DFT results

PBEsol + Landauer transport gives an O atom in an interstitial site of the asymmetric 22° (10 -9 -1 7)/(5 -11 6 7) GB in hcp Ru (MLFF-screened site, rank 40 out of 136 counting from the most stable, areal solute concentration 0.84 atoms/nm²) (remark: the same calculation in r2SCAN missed its lab check on pure metals' clean boundaries) a change in specific resistance relative to the clean grain boundary of 0.023 fΩ m², a resistance-area product of 0.691 fΩ m², an average reflection probability R for electrons incident from the (10 -9 -1 7) grain of 51.6 %, an average reflection probability R for electrons incident from the (5 -11 6 7) grain of 52.8 % and an area-normalized Landauer conductance of 0.7556 ×10¹⁵ S/m².
PBEsol + Landauer transport predicts that the fcc Cu Σ3(112)[1-10] symmetric tilt GB with N solute (interstitial, 3.19 solute atoms/nm²) (remark: the same calculation in r2SCAN missed its lab check on pure metals' clean boundaries; may not be converged) has a change in specific resistance relative to the clean grain boundary of 0.504 fΩ m², a resistance-area product of 0.608 fΩ m², an average probability of electron reflection of 40.7 % and an area-normalized Landauer conductance of 0.6696 ×10¹⁵ S/m².
LAK + Landauer transport predicts that Cu at the Σ5 (310)[001] symmetric tilt grain boundary in bcc Mo (substituting for Mo, 1.27 solute atoms per nm²) (remark: the same calculation in r2SCAN missed its lab check on pure metals' clean boundaries; may not be converged) has a change in specific resistance relative to the clean grain boundary of 0.143 fΩ m², a resistance-area product of 0.846 fΩ m², an average probability of electron reflection of 50.0 % and an area-normalized Landauer conductance of 0.5910 ×10¹⁵ S/m².
LAK + Landauer transport gives Cu at the Σ11 [1-10] symmetric tilt grain boundary with (113) boundary plane in fcc Ir (substitutional solute on the Ir site, 1.17 atoms nm⁻²) (remark: the same calculation in r2SCAN missed its lab check on pure metals' clean boundaries; may not be converged) a change in specific resistance relative to the clean grain boundary of 0.066 fΩ m², a resistance-area product of 0.365 fΩ m², an average probability of electron reflection of 42.2 % and an area-normalized Landauer conductance of 1.158 ×10¹⁵ S/m².
LAK + Landauer transport predicts that Si substituting for Ni at the Σ3 (112)[1-10] symmetric tilt grain boundary in CsCl-type NiAl (segregant areal density 1.24 nm^-2) (remark: the same calculation in r2SCAN missed its lab check on pure metals' clean boundaries; may not be converged) has a change in specific resistance relative to the clean grain boundary of 0.074 fΩ m², a resistance-area product of 0.380 fΩ m², an average probability of electron reflection of 28.4 % and an area-normalized Landauer conductance of 0.7482 ×10¹⁵ S/m².
LAK + Landauer transport predicts that the boron-containing Σ = 5 (001) twist boundary in face-centred cubic Rh (interstitial, 1.38 solute atoms/nm²) (remark: the same calculation in r2SCAN missed its lab check on pure metals' clean boundaries; the solute changed the boundary's structure; may not be converged) has a change in specific resistance relative to the clean grain boundary of 0.005 fΩ m², a resistance-area product of 0.380 fΩ m², an average probability of electron reflection of 47.7 % and an area-normalized Landauer conductance of 1.256 ×10¹⁵ S/m².